DFT results

| compound | case | theory | remark | result |
|---|---|---|---|---|
| Ge(100)-(2×1) passivated with one F per dimer atom (two per dimer) | etch step (*Ge)GeF3 + Br(g) → *Ge• + GeBrF3(g) (Br• breaking the last Ge-Ge back bond; once the site has reacted with 2 F2), 1.28 nm² cell | RPBE//r2SCAN+rVV10 | r2SCAN+rVV10 missed its lab check on barriers; a barrierless path may exist; any barrier to the etchant's arrival is left out; its electronic state is in doubt; semilocal DFT tends to lower or remove radicals' barriers; the saddle covers only a later part of the step | activation barrier (from the start of the path) -0.16 eV |
| OH-terminated α-quartz SiO2(0001) (geminal silanols, 9.7 OH/nm²) | etch step (*O)2SiF2 + HF(g) + MeOH(g) → (*O)SiF3 + *OH + CH3OH(g) (HF breaking the Si-O back bond, with MeOH as the proton's relay), 1.44 nm² cell | RPBE//r2SCAN+rVV10 | r2SCAN+rVV10 missed its lab check on barriers; a higher saddle may lie on the way; a lower path may exist | activation barrier (from the adsorbed state) 2.21 eV; transition-state energy (relative to the separated reactants) 1.46 eV; reverse barrier (from the adsorbed products) 0.98 eV; overall barrier (largest rise from any state to a later one, desorption included) 2.21 eV |
| β-Si3N4(0001) (OH: 6.0 nm⁻², NH: 6.0 nm⁻²) | etch step (*N)2(*NH)Si(OH) + H2O(g) + H2O(g) → (*N)2Si(OH)2···*NH2 + H2O(g) (H2O adding across the Si-N back bond (to *NH), with a second H2O as the proton's relay), 1.50 nm² cell | RPBE//r2SCAN+rVV10 | r2SCAN+rVV10 missed its lab check on barriers; a higher saddle may lie on the way; the surface is metastable, as it has a lower form | activation barrier (from the adsorbed state) 3.16 eV; transition-state energy (relative to the separated reactants) 2.65 eV; reverse barrier (from the adsorbed products) 1.21 eV |
| Si(100)(2×1) with two H atoms per dimer (one on each Si) | etch step H2O2(g) → H2O (near the surface, with no covalent bond to it) + O (on the site's neighbour Si and a further Si), with the surface's Si-Si parted (the first reaction of H2O2 near the Si-Si back bond of (*Si)2(*SiH)SiH; biaxially strained by -2%), 1.14 nm² cell | r2SCAN+rVV10 | this method missed its lab check on barriers; another bond may react more easily | activation barrier (from the adsorbed state) 0.79 eV; transition-state energy (relative to the separated reactants) 0.52 eV; overall barrier (largest rise from any state to a later one) 0.79 eV |
| a-Al2O3 surface, OH coverage 7.2 nm⁻² | reaction O-H* + ZnEt2 → O-ZnEt* + C2H6 (first ligand exchange), 1.11 nm² cell | HSE06-D3(BJ)//r2SCAN+rVV10 | r2SCAN+rVV10 missed its lab check on barriers; one patch of a glass that a learned potential made | activation barrier (from the adsorbed state) 0.48 eV; transition-state energy (relative to the separated reactants) -0.67 eV; reverse barrier (from the adsorbed products) 1.69 eV; overall barrier (largest rise from any state to a later one, desorption included) 0.48 eV |
| hydroxylated monoclinic ZrO2(-111) with 2.3 terminal OH, 2.3 bridging OH and 2.3 H2O per nm² | reaction O-H* + SiH(NMe2)3 → O-SiH(NMe2)2* + HNMe2 (first ligand exchange), 1.33 nm² cell | r2SCAN+rVV10 | this method missed its lab check on barriers | activation barrier (from the adsorbed state) 0.43 eV; transition-state energy (relative to the separated reactants) -0.48 eV; reverse barrier (from the adsorbed products) 1.17 eV; overall barrier (largest rise from any state to a later one, desorption included) 0.53 eV |